r2SCAN predicts that Ta3W2Rh (P4/mmm) has a shear modulus of 74.8 GPa, a Young's modulus of 204 GPa, a Poisson ratio of 0.37, a density of 16.9 g/cm³, a hydrostatic bulk modulus of 256 GPa and a universal anisotropy index of 0.32.